Au1 Sr4 Zn3 [P4/mmm] by r2SCAN, harmonic => one-dimensional root-mean-square displacement of zinc at 298 K from r2SCAN 0.150 Å